1. tetragonal perovskite SRO (space group I4/mcm): rVV10 magnetic moment 0.37 μB/atom [observed: SrRuO3 (Pnma): saturation moment per atom 0.32 μB]
2. CoCu intermetallic (space group P6̄m2), (112̄0) facet, 6.1 Å film: DFT-PBE magnetic moment 0.86 μB/atom
3. tolbachite (CuCl2) (space group C2/m), sheet, 3 layers: DFT (LDA) magnetic moment 0.08 μB/atom
4. MnFeAl₂ intermetallic (space group P4/mmm), (110) facet, 8.1 Å film: DFT-PBEsol magnetic moment 0.91 μB/atom